DFT results

Task: estimate the HISS result for monoclinic Ta2NbSe6H3 (Cm) (remark: doubtful: it includes the strain energy of another functional's geometry).
Answer: ΔE_mix vs. R3m TaSe2H and R3m NbSe2H -0.498 meV/atom